Calculated properties

At the HSE level, Sr2Zn3Al5 (P-4m2) (+3% biaxial strain in the (110) plane) shows a calculated electronic band gap of 0.00 eV. According to r²SCAN, VIrCoGe (No. 99) has a volumetric mass density of 11.88 g cm⁻³, an avg. NN distance r_NN of 2.515 Å, a lattice parameter a of 3.142 Å, a lattice parameter c of 5.307 Å and a mean bond length between the Ir site and its 14 nearest neighbours of 2.777 Å.